Calculated properties

* SrAuIn (100) surface [No. 62], film thickness 3.8 Å: PBEsol surface energy 0.8 J/m²
* GaAl3As4 [R3m], Pb substituting for Al (site 4 of 6), 1 in 18: BLYP (remark: doubtful: it includes the strain energy of another functional's geometry) substitution energy 2.3 eV